[PBEsol on r2SCAN+rVV10 geometries] (001)-oriented polar orthorhombic Hf0.5Zr0.5O2 (space group Pca2_1) between short-circuited oxygen-terminated IrO2(100) electrodes, 8 cation planes thick, ordered alloy, rutile IrO2 strained to fit the film, abrupt single-domain model, polarization counted from cubic fluorite, polarized from bottom to top, with one O moved from the film's outermost layer into the electrode at the bottom interface, one per 79 Å², neutral cell (remark: not checked against measurements; the defect is spread over several sites; an unfinished lab check has two electrodes in the wrong order; the film became distorted at an interface): ΔE for O transfer (film → electrode) = 5.36 eV
[RPBE on r2SCAN+rVV10 geometries] a shorted capacitor of polar (Pca21) Hf0.5Zr0.5O2 (001) between Pt(111) electrodes, 8 cation planes thick, ordered alloy, fcc Pt strained to fit the film, abrupt single-domain model, polarization counted from cubic fluorite, polarized from bottom to top, with one O moved from the film's outermost layer into the electrode at the bottom interface, one per 53 Å², neutral cell (remark: not checked against measurements; the electrode is strained by up to 5.7%; an electrode reconstructed; an unfinished lab check has two electrodes in the wrong order): ΔE for O transfer (film → electrode) = 3.09 eV
[PBEsol on r2SCAN+rVV10 geometries] (001)-oriented polar orthorhombic Hf0.5Zr0.5O2 (space group Pca2_1) between short-circuited (110)-oriented rhodium electrodes, 8 cation planes thick, ordered alloy, fcc Rh strained to fit the film, abrupt single-domain model, polarization counted from cubic fluorite, polarized from bottom to top, with one O moved from the film's outermost layer into the electrode at the top interface, one per 79 Å², neutral cell (remark: not checked against measurements; an unfinished lab check has two electrodes in the wrong order): ΔE for O transfer (film → electrode) = 3.54 eV
[RPBE on r2SCAN+rVV10 geometries] short-circuited IrAl(110)/Hf0.5Zr0.5O2(001)/IrAl(110) capacitor with a ferroelectric Pca2_1 film, 8 cation planes thick, ordered alloy, CsCl-type IrAl strained to fit the film, abrupt single-domain model, polarization counted from cubic fluorite, polarized from bottom to top, with one O moved from the film's outermost layer into the electrode at the bottom interface, one per 79 Å², neutral cell (remark: not checked against measurements; an unfinished lab check has two electrodes in the wrong order): ΔE for O transfer (film → electrode) = 3.11 eV
[spin-polarized r2SCAN+rVV10 on geometries relaxed without spin] short-circuited CoAl(110)/Hf0.5Zr0.5O2(001)/CoAl(110) capacitor with a ferroelectric Pca2_1 film, 8 cation planes thick, ordered alloy, CsCl-type CoAl strained to fit the film, abrupt single-domain model, polarization counted from cubic fluorite, polarized from bottom to top, with one O moved from the film's outermost layer into the electrode at the bottom interface, one per 79 Å², neutral cell (remark: not checked against measurements; the electrode is strained by up to 6.9%; an unfinished lab check has two electrodes in the wrong order): ΔE for O transfer (film → electrode) = 3.19 eV